Calculated properties

single Mo atom adsorbed on Ag(111) at a biaxial strain of −3% | transition-state theory on PBEsol with r2SCAN+rVV10's prefactor (remark: not checked against measurements; only a scale, as the barrier is under 3 kT) | rate per path of hopping in the easiest direction (25 °C): 4.2e+11 s⁻¹ | rate per path of hopping in the easiest direction (100 °C): 5.1e+11 s⁻¹ | rate per path of hopping in the easiest direction (250 °C): 6.3e+11 s⁻¹ | rate per path of hopping in the easiest direction (400 °C): 7.2e+11 s⁻¹
monoclinic HfO2 (P21/c), Al substituting for Hf next to Ti substituting for Hf, charge 0, spin 1/2, about C1 symmetry, nucleus: O with 3 Hf at 2.02 to 2.16 Å, 2.97 Å from the atom with the most spin | r2SCAN on HSE06 geometries (remark: a lower, rearranged state exists) | quadrupole coupling eQVzz/h of ¹⁷O: -0.89 MHz | net spin on the atom (in its Voronoi cell): 0.026 electrons
wurtzite ZnO(10-10) fluorinated to 11.9 F/nm², O atom (bonded to C, and to Zn of the surface) of intact adsorbed HCOOH, θ = 0.75 nm⁻² | r2SCAN ΔSCF on r2SCAN+rVV10 geometries (remark: its lab check passed, but had no case like this; the surface is metastable, as it has a lower form; at best metastable, as a reacted form is lower) | core-level O 1s binding energy (from the vacuum level of the adsorbate-free surface, calibrated to one measured line): 539.20 eV | core-level O 1s binding-energy shift (relative to the substrate's own line): 2.03 eV | initial-state part of the O 1s shift (relative to the substrate's own line): 0.37 eV | final-state (screening) part of the O 1s shift (relative to the substrate's own line): 1.66 eV
reorganized amorphous Si3N4 network with fluorine and NH present, one impact of a neutral 5 eV O atom, perpendicular incidence, path 1.77 Å from H lying 0.7 Å above the top and 1.30 Å from N lying at the top itself, slab temperature 0 K, at the time of largest force on the projectile | r2SCAN molecular dynamics (remark: one trajectory, not a mean; a learned potential made the glass) | force on the projectile: 19.1 eV/Å | distance from the projectile to the nearest Si atom: 1.39 Å | depth of the projectile (below the host's highest atom, negative above it): 0.14 Å
O-deficient site (V_O) with added F close to the a-HfO2/a-InGa3Zn2O8 interface, 1.0 Å into the a-HfO2 from interface 1 | DFT-HSE06 (remark: one site in one model; includes a wider rearrangement of the stack; a lower structure may be missing; not checked against measurements) | binding energy (positive if bound) relative to interstitial F 4.0 Å into the amorphous HfO2 (Fermi level at the VBM of amorphous InGa3Zn2O8): 0.98 eV | binding energy (positive if bound) relative to interstitial F 4.0 Å into the amorphous HfO2 (Fermi level at mid-gap of amorphous InGa3Zn2O8): 0.98 eV
the reaction Mo(NH3)(PF3)4* → Mo(NH3)(PF3)3* + PF3* on Mo/N-terminated β-Mo2N(001) | optB88-vdW//rev-vdW-DF2 (remark: the same calculation in rev-vdW-DF2 missed its lab check; only an estimate, as no saddle converged) | activation barrier from the adsorbed reactant: 0.28 eV
theta-Al2O3 (C2/m), Si on Al's site next to a vacancy of O, charge +1, at a 3-fold site of O, C1 symmetry, atom: the defect's Si, with 3 O as neighbours | HSE06 at r2SCAN's lattice | single-atom (Einstein) wavenumber (stiffest axis, with all other atoms held): 573 cm-1
ordered GeSe0.25S0.75 (P-1), Sn substituting for Se, ordered alloy | r2SCAN+rVV10 (remark: this charge state isn't settled) | Bader charge of the Sn atom (defect charge +4): 0.79 e | Bader charge of the Sn atom (defect charge +1): 0.38 e | Bader charge of the Sn atom (defect charge 0): 0.28 e | Bader charge of the Sn atom (defect charge -2): 0.02 e
wurtzite AlN (P63mc), Cr on Al's site, charge 0, spin 3/2, about Cs symmetry, nucleus: Cr with 4 N at 1.95 to 1.98 Å, part of the defect and with the most spin | PBEsol on HSE06 geometries (remark: not checked against measurements) | quadrupole coupling eQVzz/h of ⁵³Cr: -26.8 MHz
pristine Si0.5Ge0.5(100) with buckled dimers in a p(2×2) arrangement, surface Si atom (bonded to Si and 2 Ge, and to S of the adsorbate; 0.7 Å below the adsorbate-free surface's top heavy atom) beside intact adsorbed H2S, θ = 0.82 nm⁻² | HSE06 ΔSCF on r2SCAN+rVV10 geometries (remark: its lab check passed, but had no case like this; one random arrangement of the alloy; at best metastable, as a reacted form is lower) | core-level Si 2p3/2 binding energy (from the vacuum level of the adsorbate-free surface, calibrated to one measured line): 104.83 eV | core-level Si 2p3/2 binding-energy shift (relative to the substrate's own line): 0.61 eV
bare Ru(0001) slab, C atom (bonded to 3 H and N, and to Ru of the surface; one of 2 alike) of intact adsorbed Ta(NMe2)5, θ = 0.99 nm⁻² | r2SCAN ΔSCF on r2SCAN+rVV10 geometries (remark: not checked against measurements; at best metastable, as a reacted form is lower) | core-level C 1s binding-energy shift (relative to C bonded to 3 H and N in gaseous Ta(NMe2)5, after adding the adsorbate-free surface's work function): -0.47 eV
4H-SiC, Be substituting for Si next to Ti substituting for Si, global-minimum configuration found for each charge state | DFT-HSE06 (remark: not checked against measurements) | lowest principal value of the elastic dipole (positive if it expands the crystal) (charge -1, Fermi level at the valence band top): 4.5 eV | middle principal value of the elastic dipole (positive if it expands the crystal) (charge -1, Fermi level at the valence band top): 7.4 eV | highest principal value of the elastic dipole (positive if it expands the crystal) (charge -1, Fermi level at the valence band top): 8.7 eV
OH⁻-mediated Si–N bond breaking in the SiF3-NHSiH3 cluster model of silicon nitride in water, 1 extra explicit H2O, 1 M etchant, associative mechanism | DLPNO-CCSD(T)/CBS//B3LYP-D4 plus ωB97M-V/SMD solvation (remark: this method missed its lab check; the change with temperature is unreliable; with so few waters the barrier may be far off; ωB97M-V's Si-N barriers are far below those from measured etch rates) | log10 of the Eyring rate per bond in s⁻¹ (80 °C, 1 mol/L of etchant): 1.4
polar orthorhombic (Pca21) ZrO2 with Ce on 6.25% of the cation sites, Zr30Ce2O64 SQS (one configuration), (001) film strained biaxially by +2%, collective polarization reversal, anions crossing the cation planes, Pbcm-mediated | DFT-r2SCAN (remark: not checked against measurements) | switching barrier: 157.5 meV per formula unit | energy of the reversed state relative to the start, with the dopants left in place: -0.1 meV per formula unit | spontaneous polarization (half the charge switched along c): 74.0 μC/cm²
LaSi2 (I41/amd), randomly distributed Si_La substitutional defects, 6.2 defects per 100 lattice sites, i.e. 19% of the La sublattice | DFT-PBEsol (remark: many defects may have changed form on relaxing; not fully relaxed) | shortest distance from La to the nearest La: 3.92 Å | shortest distance from La to the nearest Si: 2.97 Å | shortest distance from Si to the nearest Si: 2.31 Å
bare Cu(110) slab, C atom (in C2H5; bonded to 2 H and C, and to 2 Cu of the surface) of the adsorbed product of the step ZnEt2 → ZnEt* + Et*, θ = 0.93 nm⁻² | r2SCAN+rVV10 (remark: the product may have lower forms) | shortest bond length C-H: 1.10 Å | longest bond length C-H: 1.11 Å | bond length C-C: 1.53 Å | shortest bond length C-Cu (to the surface): 2.06 Å | longest bond length C-Cu (to the surface): 2.13 Å | height above the adsorbate-free surface's top heavy atom: 1.8 Å